First-principles data

Compound	Symmetry	Functional	Remark	Result
rhombohedral In2Ga5P7	R3m, no. 160	PBEsol	-	volume 21.6 Å³/atom
hexagonal Ta4Co3	P6/mmm, no. 191	MS-PBEl	-	density of states within about 0.2 eV of the Fermi level 0.833 states/eV per atom
tetragonal NiCuAs	P4/nmm, no. 129	SevenNet-l3i5 (machine-learned potential)	doubtful: it relaxed to a cell whose proportions differ from the given one's by over 8%	elastic constant C44 17.12 GPa; Poisson's ratio (Hill average) 0.417; longitudinal speed of sound in a polycrystal 4.528 km/s; transverse speed of sound in a polycrystal 1.707 km/s; elastic Debye temperature 241.7 K
orthorhombic Rb2PdF2Br2	Pmm2, no. 25	r2SCAN	-	mean electronic relative permittivity 2.723; long-wavelength refractive index (mean over directions) 1.650